{"formula": "PtSTe", "sg": "P3m1, No. 156", "case": "atomically thin sheet, thickness 1 layer", "xc": "DFT (PBE)", "remark": "doubtful", "ionization potential [eV]": 4.7}